First-principles data

CrTi2N3(110) (space group I4/mmm) (d_slab = 6.3 Å) was studied in PET-OMat-S (machine-learned potential), where its E_surf equals 1.0 J/m².

Within SCAN, neutral antisite Sb on the Te sublattice (site 1 of 5) in ordered Sb2Se0.5Te2.5 (space group P1) (30-site supercell, all Δμ = 0 relative to the elemental phases) (remark: doubtful: it includes the strain energy of another functional's geometry) is found to have a formation energy E_f of 0.4 eV.